r²SCAN+rVV10 run on Cl/In0.5Ga0.5As(110) with 2.7 Cl atoms nm⁻² adsorbed on the originally clean surface, in-plane supercell area: 1.46 nm2 (remark: a rebuilt layer, which a real surface needn't reach; the alloy is an ordered stand-in) finished: mean Bader charge of added Cl bonded to 1 Ga and 1 In = -0.62 e, average Cl–In bond distance of added Cl atoms bonded to 1 Ga and 1 In = 2.561 angstrom, ⟨d_Cl–Ga⟩ for added Cl with 1 Ga and 1 In neighbors = 2.356 angstrom
r²SCAN+rVV10 run on initially bare CoSi2(111), ending in a Si-Co-Si trilayer, after adsorbing 16.4 Cl per nm², 1.10 nm² cell (remark: a rebuilt layer, which a real surface needn't reach; r2SCAN+rVV10's magnetism here may be an artefact) finished: mean net atomic charge (Bader) of added Cl with 1 Si neighbors = -0.75 e, average Cl–Si bond length of added Cl bonded to 1 Si = 2.054 angstrom
r²SCAN+rVV10 run on (001) surface of hydroxylated monoclinic ZrO2, 7.5 bridging OH groups per nm², following adsorption of 0.9 HCl per nm², in-plane supercell area: 1.07 nm2 finished: mean net atomic charge (Bader) of added Cl with 1 Zr neighbors = -0.74 e, average Cl–Zr bond length of added Cl bonded to 1 Zr = 2.608 angstrom
r²SCAN+rVV10 run on rhodium (111) surface, bare before adsorption, with 5.4 × 10¹⁴ Cl atoms/cm² adsorbed, in-plane supercell area: 0.75 nm2 (remark: r2SCAN+rVV10's magnetism here may be an artefact) finished: avg. Bader charge of Cl(ads) (fcc hollow, bound to 3 Rh) = -0.41 e, average Cl-Rh bond length for added Cl at an fcc hollow site bonded to 3 Rh = 2.444 angstrom
r²SCAN+rVV10 run on rearranged form of bare C54-TiSi2(001), after adsorbing 3.8 Br per nm², in-plane supercell area: 1.57 nm2 (remark: a rebuilt layer, which a real surface needn't reach) finished: mean net atomic charge (Bader) of added Br with 1 Ti neighbors = -0.55 e, average Br–Ti bond length of added Br bonded to 1 Ti = 2.408 angstrom
r²SCAN+rVV10 run on reconstructed clean β-Si3N4(0001) surface after replacement of 0.7 N atoms per nm² with 3 Br each, in-plane supercell area: 1.50 nm2 (remark: a rebuilt layer, which a real surface needn't reach) finished: mean net atomic charge (Bader) of added Br with 1 Si neighbors = -0.72 e, average Br–Si bond length of added Br bonded to 1 Si = 2.195 angstrom
r²SCAN+rVV10 run on fluorinated hexagonal La2O3(0001) with F in a reconstructed form, after substituting 2 F for each of 5.0 O per nm², in-plane supercell area: 1.20 nm2 finished: average Bader charge of added F bonded to 3 La, at least one of which lies more than 0.6 Å above it = -0.80 e, average F-La bond length for added F bonded to 3 La (at least one of them more than 0.6 Å above the F) = 2.466 angstrom
r²SCAN+rVV10 run on hydroxylated, reconstructed tetragonal SrTiO3(001) with a SrO termination, twofold Sr-bridging OH and lattice OH, after adsorbing 1.7 HCl per nm², in-plane supercell area: 1.21 nm2 (remark: a rebuilt layer, which a real surface needn't reach) finished: mean net atomic charge (Bader) of added Cl with 2 Sr neighbors = -0.81 e, average Cl–Sr bond length of added Cl bonded to 2 Sr = 3.003 angstrom